Within vdW-DF-cx, K4OBr2 (I4/mmm) (uniaxial [110] strain of +3%) (remark: doubtful) is found to have a m_h* (harmonic average over directions) of 1.567 m0.
Within HLE16, C20H18 (C2) (+3.6% biaxial strain in the (001) plane, other dimensions held) is found to have a m_h* (harmonic average over directions) of 6.027 m0.
Within GGA-PBEsol, MgB2O4 (I4/m) (remark: doubtful) is found to have a m_h* (harmonic average over directions) of 4.733 m0.
Sr2CaNP (Imma) was studied in GGA-PBEsol, where its m_h* (harmonic average over directions) equals 0.287 m0 and its highest Γ-point phonon frequency of the simulation cell equals 427.4 cm-1.
Within MS-PBEl, NaAlO2 (P63/mmc) (on the lattice of AgAlO2) (remark: doubtful) is found to have a m_h* (harmonic average over directions) of 1.081 m0.
Cs4Ag2PAs (Amm2) was studied in MGGAC, where its m_h* (harmonic average over directions) equals 1.419 m0.
CaGeBr6 (Fm-3m) was studied in MS2 (remark: doubtful), where its m_h* (harmonic average over directions) equals 1.434 m0.
C5FeO5 (C2/c) (pressure: 1.5 GPa) was studied in r2SCAN+D3(BJ) (remark: doubtful), where its m_h* (harmonic average over directions) equals 5.580 m0.
MgV2O5 (Cmcm) (uniaxial ε_[001] = +2.4%, ε_⊥ = 0) was studied in r²SCAN (remark: doubtful), where its m_h* (harmonic average over directions) equals 5.295 m0.
Within GGA-PBEsol, LiIn3P2Te2 (P-4m2) is found to have a m_h* (harmonic average over directions) of 0.225 m0, a G_H of 16.34 GPa, an aggregate Young's modulus Y (VRH) of 43.26 GPa, an elastic stiffness constant C11 of 80.84 GPa and an elastic stiffness constant C12 of 17.72 GPa.
Within r2SCAN+D3(BJ), Ca2Al2Te5 (P-3m1) is found to have a m_h* (harmonic average over directions) of 0.498 m0, a G_H of 15.35 GPa, an aggregate Young's modulus Y (VRH) of 38.97 GPa, an elastic stiffness constant C11 of 61.19 GPa and an elastic stiffness constant C12 of 23.43 GPa.
Be2STe (I-42d) was studied in GGA-PBEsol, where its m_h* (harmonic average over directions) equals 0.527 m0, its G_H equals 51.84 GPa, its aggregate Young's modulus Y (VRH) equals 126.6 GPa, its elastic stiffness constant C11 equals 125.4 GPa and its elastic stiffness constant C12 equals 49.51 GPa.
NaSrHfNbO6 (F-43m) (+3% isotropic strain within the (001) plane) was studied in LAK (remark: doubtful), where its m_h* (harmonic average over directions) equals 1.591 m0.
NaLi2Rh3S6 (R-3) (uniaxial [0001] strain of +1.6%) was studied in vdW-DF-cx, where its m_h* (harmonic average over directions) equals 1.333 m0.
Within revTPSS, Na2ZnSnSe4 (I-42m) (pressure: 2 GPa) is found to have a m_h* (harmonic average over directions) of 0.569 m0.
Within r²SCAN, Al3Sc2In2N7 (I4/mmm) (-0.75% isotropic strain within the (001) plane) is found to have a m_h* (harmonic average over directions) of 0.535 m0, an E(ε) − E(0) of 1.542 meV per atom and a mean biaxial stress (tension positive) of -2.920 GPa.
ScAl4N5 (Immm) (-1.2% isotropic strain within the (001) plane) was studied in r²SCAN, where its m_h* (harmonic average over directions) equals 0.512 m0, its median optical excitation energy equals 9.207 eV, its E(ε) − E(0) equals 5.434 meV per atom and its mean biaxial stress (tension positive) equals -7.952 GPa.
Within r2SCAN+D3(BJ), RuO4 (C2/c) (-1% biaxial strain in the (001) plane) (remark: doubtful) is found to have a m_h* (harmonic average over directions) of 4.417 m0.
Within PBEsol+D3(BJ), CdSr2O3 (C2/m) (remark: doubtful) is found to have a m_h* (harmonic average over directions) of 1.166 m0.
NaLiTlPO4 (I-4) was studied in HSE (remark: doubtful), where its m_h* (harmonic average over directions) equals 1.040 m0.
C16H16N2Te4 (P-1) was studied in rVV10 (remark: doubtful: the gap is so narrow that the bands may be inverted), where its m_h* (harmonic average over directions) equals 1.550 m0.
Within MS0, C2Cl4N3P (Cmcm) (pressure: 1.5 GPa) is found to have a m_h* (harmonic average over directions) of 1.655 m0.
Within r2SCAN+D3(BJ), C2H12Al2N2 (P2_1/c) is found to have a m_h* (harmonic average over directions) of 1.729 m0.
Ba2BiTaO6 (C2/m) (-3% biaxial strain in the (010) plane) was studied in r²SCAN, where its m_h* (harmonic average over directions) equals 0.392 m0 and its mean biaxial stress (tension positive) equals -8.522 GPa.